DFT results

- C7H5Br2NO2 (P-1), under uniaxial strain of +1% in the [010] direction: HSE06+D3(BJ) (remark: doubtful) electron band mass 5.27 m_e
- CoIr5Si3 (I-4m2): DFT-r2SCAN calculated band-gap energy 0.0 eV